Calculated properties

(10-10) BaAu5 surface (P6/mmm, #191), 16.0 Å thick by r2SCAN => WF 4.5 eV
(10-11) Pt2Au3 surface (R-3m, #166), 9.8 Å thick by r2SCAN => WF 5.4 eV
(10-10) Y3AsS2 surface (P-3m1, #164), 10.2 Å thick by LDA => WF 3.6 eV
Zr2Ni2In (Cmmm), (100) surface, 7.8 Å film by HSE06 => WF 3.9 eV
HfSn2Se6, tantalum incorporated on the hafnium sublattice in a sheet, 1 of 4 replaced by PBEsol (remark: doubtful) => WF 5.6 eV
(110) YSc4 surface (I4/mmm, #139), 4.7 Å thick by rev-vdW-DF2 => WF 2.9 eV
LaCo2Zn5, (010) film, roughly 7 angstroms thick, using the ordered phase's crystallographic axes, outermost zinc atoms replaced by cadmium by vdW-DF-cx => WF 4.0 eV
(10-10) CaZnGe surface (P-62m, #189), 17.9 Å thick by HISS => WF 2.8 eV
MgAgCu2 (I4/mmm), (100) surface, 7.7 Å film by SCAN+rVV10 (remark: doubtful: the k-mesh, or the interpolation on it, may be too coarse) => WF 4.1 eV
MoVC2, (10-10) film, about 10 Å thick, with B for the outermost C by r2SCAN => WF 4.8 eV
CrAl2, (001) film, approximately 12 Å thick by HSE06 (remark: doubtful) => WF 4.6 eV
MoCu (P4/mmm), (110) surface, 9.1 Å film by PBEsol => WF 4.4 eV